Computed values

At the DFT (PBEsol) level, manganese on the aluminum site (Mn$_\text{Al}$) in wurtzite aluminum nitride (neutral defect with 4 unpaired electrons) shows a distance from Mn to N (the nearest N) of 1.91 Å and a distance from Mn to N (the 2nd to 4th nearest N) of 1.96 Å.
At the binary-encounter-Bethe (BEB) theory on Hartree-Fock orbitals with an ωB97M-V threshold level, gaseous SiCl(NHMe) (name: chloro(methylamido)silicon) (remark: not checked against measurements) shows a peak total electron-impact ionization cross section of 11.3 Å² and an electron energy at the peak of the ionization cross section of 69 eV.
At the hybrid DFT (HSE06) level, a 2H-filled V_O in a-InGaZnO$_4$ (cooled at 3 K/ps) (site average) (remark: a learned potential made the glass; not checked against measurements; in r2SCAN it would probably ionise first at some sites) shows a lowest single-hop barrier (charge 0, H moves among the metals) of 0.76 eV, a lowest single-hop barrier (charge 0, from two H on metals to one H on metal and a hydroxyl) of 1.34 eV and a lowest single-hop barrier (charge 0, from two H on metals to H2) of 1.25 eV.
According to rev-vdW-DF2//r2SCAN+rVV10, the reaction HfCl3* + F* + SiCl4(g) → HfCl4* + SiFCl3(g) at a top Hf atom (originally bonded to 6 F) on (100) surface of HfF$_4$ (A = 1.52 nm² per surface cell) (remark: not checked against measurements; a state may be metastable) has a reaction energy of the ligand's uptake of 0.30 eV.
At the PBEsol on r2SCAN geometries level, Na on Cu's site in Cu in Fm-3m (remark: not checked against measurements) shows a solution energy (against bulk Na) of 1.70 eV.
At the ωB97M-V//ωB97X-D3(BJ) level, the gas-phase negative-ion formation process CS + e⁻ → S⁻ + C (remark: not checked against measurements) shows a thermochemical threshold energy at 0 K of 5.22 eV.
According to PBEsol ΔSCF on r2SCAN geometries, the aluminum–carbon complex (Al$_\text{Si}$–C$_\text{N}$) in β-silicon nitride in P6$_3$/m, no. 176 (charge 0, on the N site with 3 Si at 1.73 Å, atom: C with 1 N at 1.72 Å, 2 Si at 1.86 Å and 1 Al at 1.98 Å, part of the defect) (remark: such values missed their lab check) has a core-level C 1s binding-energy shift (relative to C on Si's site at charge 0) of -5.40 eV.
At the ωB97M-V/SMD//B3LYP-D4 level, the aqueous cleavage of the Si-O bond of SiF2-O in the ring SiF2O(SiH2O)2 (a cluster model of strained SiO2) by F⁻ (with 3 extra explicit water molecules and 1 M etchant, via an associative route) (remark: this method missed its lab check; the change with temperature is unreliable) shows a Gibbs energy barrier at 80 °C (largest rise from the reactants or any minimum reached first) of 42.7 kJ/mol and a log10 of the Eyring rate per bond in s⁻¹ (80 °C, 1 mol/L of etchant) of 6.5.
At the PBE0-D3(BJ)//ωB97X-D3(BJ) level, gaseous Ni(OH)(acac) (name: (acetylacetonato)(hydroxo)nickel) (remark: not checked against measurements; a ground state's spin is unsure) shows an adiabatic ionization energy of 8.45 eV.
At the scalar-relativistic r2SCAN level, the isolated neutral Ni–Sr diatomic system (lowest-lying electronic state obtained) shows a highest occupied orbital energy (1.2 Å apart) of -3.41 eV, a highest occupied orbital energy (1.3 Å apart) of -3.39 eV, a highest occupied orbital energy (1.4 Å apart) of -3.39 eV, a highest occupied orbital energy (1.5 Å apart) of -3.41 eV, a highest occupied orbital energy (1.6 Å apart) of -3.45 eV and a highest occupied orbital energy (1.8 Å apart) of -3.56 eV.
According to PBE0-D3(BJ)//ωB97X-D3(BJ), CBrI$_2$⁻ formation by electron attachment to gas-phase CHBrI$_2$ with loss of a neutral hydrogen atom (remark: not checked against measurements) has a thermochemical threshold energy at 0 K of 1.45 eV.
At the r2SCAN+rVV10 level, monoclinic (P21/c) Hf0.5Zr0.5O2 with Ce on 12.5% of the cation sites (clamped to the polar phase's (111) plane at +2% biaxial strain, in its own lowest orientation, one quasi-random Hf14Zr14Ce4O64 cell) shows a density of 8.048 g/cm³ and an effective polar phonon frequency of 320 cm-1.
At the RPBE ΔSCF on r2SCAN+rVV10 geometries level, a surface Ru atom (bonded to H, 6 Al and 4 Ru, and to Si of the adsorbate; 0.1 Å above the adsorbate-free surface's top heavy atom; one of 2 alike) beside reacted trisilylamine (split into H4NSi3 (on Al and Ru) and 5 × H (on Ru)) on bare RuAl(110) (coverage 1.00 per nm²) (remark: its lab check passed, but had no case like this; its calibration, in a metal, may not carry over; other products may be lower) shows a core-level Ru 3d5/2 binding energy (from the Fermi level, calibrated to one measured line) of 278.94 eV.
According to harmonic transition-state theory on RPBE//rev-vdW-DF2, the reaction W((CH3)3CN)(N(CH3)2)* → W((CH3)3CN)* + N(CH3)2* on W(110) has a log10 of the forward rate constant in s⁻¹ (200 °C) of -0.3, a log10 of the forward rate constant in s⁻¹ (300 °C) of 2.1 and a log10 of the forward rate constant in s⁻¹ (400 °C) of 3.7.
At the transition-state theory on ωB97M-V//r2SCAN+rVV10 level, the reaction H* + H* → H2(g) (recombinative desorption; both atoms leave one Ge atom) with both atoms from the first of two neighbouring top atoms that aren't dimerised (GeH-H and GeH-H) on H-covered Si(001)-2×1, with its top layer of Ge (lateral cell area of 2.36 nm²) (remark: r2SCAN+rVV10 missed its lab check on barriers) shows a log10 of the rate constant of crossing the barrier in s⁻¹ (400 °C) of 0.7, a log10 of the rate constant of crossing the barrier in s⁻¹ (600 °C) of 3.7, a log10 of the rate constant of crossing the barrier in s⁻¹ (800 °C) of 5.6 and a log10 of the rate constant of crossing the barrier in s⁻¹ (1000 °C) of 6.9.
At the HSEsol level, a vacancy of Al in α-Al2O3 in R-3c (in its lowest form at each charge) (remark: not checked against measurements) shows a transition level above valence band (-2/-3) of 1.84 eV, a pressure coefficient of the transition level's height above the valence band (-2/-3) of 8 meV/GPa and a pressure coefficient of the transition level's depth below the conduction band (-2/-3) of 42 meV/GPa.